Calculated properties

adsorbate-free amorphous Al2O3, recoil ejection of Al from the surface, kick along the outward normal to the Al atom, which has 4 Al-O bonds to the surface and lies 1.23 Å below the highest atom, 1.11 nm² cell at 0 K, one trajectory after a recoil of 19.55 eV
functional: r²SCAN molecular dynamics
remark: a learned potential made the glass
magnetic moment within the Al's atomic spheres (at 4.62 fs): 0.00 μB
magnetic moment within the Al's atomic spheres (at 9.54 fs): 0.00 μB
magnetic moment within the Al's atomic spheres (at 14.04 fs): 0.20 μB
magnetic moment within the Al's atomic spheres (at 20.08 fs): 0.24 μB
magnetic moment within the Al's atomic spheres (at 27.04 fs): 0.01 μB
magnetic moment within the Al's atomic spheres (at 33.41 fs): 0.00 μB

bare rutile GeO2(110), etch step *GeBr3 + HBr(g) → *GeBr3-Br + H (on 1 O) (HBr splitting its H-Br bond; once the site has reacted with 3 HBr), 1.07 nm² cell
functional: r²SCAN+rVV10
remark: sensitive to the slab's thickness
highest occupied level of the slab (before the step, relative to vacuum): -7.59 eV
lowest unoccupied level of the slab (before the step, relative to vacuum): -5.43 eV

amorphous InGaZnO_x (In/Ga/Zn molar ratio 5/1/6), In atom (with a share of the trapped electrons; neighbours O at 2.06, 2.17, 2.35 and 2.48 Å; nearest metal In at 2.73 Å; 4.89 Å from the defect) at interstitial H (charge -1; as a hydroxyl; nearest metals Zn at 2.6 Å, In at 2.7 Å, Ga at 2.8 Å, Zn at 2.8 Å and In at 2.8 Å)
functional: HSE06 ΔSCF on r²SCAN geometries
remark: not checked against measurements; a learned potential made the glass; it may ionize in a larger cell; metals trap two of the electrons, and in HSE06 such forms are almost never as stable as charge +1; without the cell's charged background, about 0.2 eV higher per unit of positive charge
core-level In 3d binding-energy shift (relative to its element's mean in the defect-free film): -0.56 eV

silicon vacancy (V_Si) in the vicinity of the Si(001)-Si3N4 interface, 2.5 Å into the Si from interface 1, at a site bonded to 4 Si
functional: hybrid DFT (HSE06)
remark: one site in one model; shallow levels aren't counted; includes a wider rearrangement of the stack; the carrier is trapped on other atoms nearby; its rebonding leaves an atom further out short of a bond
stable charge with the Fermi level at the VBM of Si: 1 e
stable charge with the Fermi level at the CBM of Si: -2 e

zinc-blende silicon carbide, N–vacancy complex (N_C–v_Si), 3C polytype, charge -1, spin 1, about C3v symmetry, nucleus: Si with 4 C at 1.82 to 1.91 Å, 1.82 Å from the atom with the most spin, mean of 3 alike
functional: hybrid DFT (HSE06)
net spin on the atom (in its Voronoi cell): 0.002 electrons
net s spin on the atom (in its PAW sphere): -0.003 electrons
net p spin on the atom (in its PAW sphere): -0.006 electrons
net d spin on the atom (in its PAW sphere): 0.007 electrons

AlN(0001) slab with three F adatoms per four first-layer Al atoms, surface Al atom (bonded to 3 N and F; 1.8 Å below the adsorbate-free surface's top heavy atom; one of 2 alike) beside intact adsorbed HBr, coverage 1.00 per nm²
functional: r²SCAN ΔSCF on r²SCAN+rVV10 geometries
remark: its lab check passed, but had no case like this; the slab has an unscreened polarization field; the slab's own field lowers the top's lines by roughly 0.55 eV against the substrate's; its calibration, in a metal, may not carry over; at best metastable, as a reacted form is lower; a bond of the surface opens
core-level Al 2p3/2 binding energy (from the vacuum level of the adsorbate-free surface, calibrated to one measured line): 80.94 eV

the reaction NiCp(NO)* → Ni(cyclo[CCHCHCHCH])(NO)* + H* on Ni-terminated δ-Ni2Si(100) (axes b < a < c) precovered with 3.8 Cl per nm², 1.05 nm² cell
functional: rev-vdW-DF2
remark: this method missed its lab check on clean surfaces' barriers; the layer rearranges into a higher form than its reference, and a lower one may exist; no saddle was found on the path
energy of the proposed path's top relative to the gas-phase reactant: -1.04 eV
energy of the proposed path's top less that on the clean surface, both relative to the gas: 0.82 eV

reaction Ni(Me-amd)2* → Ni(CH3NC(CH3)NCH2)(Me-amd)* + H* on Al/Ni-terminated NiAl(110) precovered with 21.9 Ni per nm², 1.64 nm² cell, Me-amd: N,N'-dimethylacetamidinate
functional: optB88-vdW//rev-vdW-DF2
remark: the same calculation in rev-vdW-DF2 missed its lab check on clean surfaces' barriers; the surface itself rearranges; the program warned about an electronic state
activation barrier from the adsorbed reactant: 0.71 eV

the aqueous equilibrium [B(H2PO4)(OH)2] ⇌ [B(HPO4)(OH)2]⁻ + H⁺, ligand, in any protonation state: phosphate
functional: DLPNO-CCSD(T)/CBS//B3LYP-D4 plus ωB97M-V/SMD solvation with no outer waters and a literature proton hydration energy
remark: the same calculation in ωB97M-V/SMD missed its lab check; the method's mean absolute error on like measurements is 4.4 log units
pKa at 25 °C: -0.3

GaN (wurtzite), In content 8.33% of cation sites, (0001) film at +2% biaxial strain, one quasi-random Ga44In4N48 cell, uniform polarization reversal through the layered hexagonal structure
functional: HSE06 on r²SCAN+rVV10 geometries
remark: not checked against measurements
switching barrier: 476.3 meV per formula unit

single V adatom on the Au(111) surface
functional: RPBE
remark: the same calculation in r2SCAN+rVV10 missed its lab check on metal adatoms
adsorption energy from the free atom (negative if bound): -2.692 eV

initially unpassivated ruthenium (10-10) surface with bromine adsorbed to an areal density of 13.1 atoms/nm², removal of one surface atom as RuBr3(g), 0.92 nm² cell
functional: rev-vdW-DF2//r²SCAN+rVV10
remark: not checked against measurements; a rebuilt layer, which a real surface needn't reach; an upper bound; its electronic state is in doubt; r2SCAN+rVV10's magnetism here may be an artefact
removal energy (at the easiest site found, with any ligands taken from the surface): 3.04 eV